First-principles data

We ran r2SCAN on LuYO3 [Pnma] and found that its nearest neighbours (Lu–O) is 2.17 Å and its nearest neighbours (Y–O) is 2.23 Å.